{"formula": "3-atom gold nucleus on α-cristobalite SiO₂(101) bearing 4.9 single (non-geminal) silanols per nm²", "case": "unreacted with the surface", "xc": "r²SCAN+rVV10", "remark": "this method missed its lab check; the flat form isn't level", "energy of the heaped or upright form less the flat-lying form [eV]": -0.05}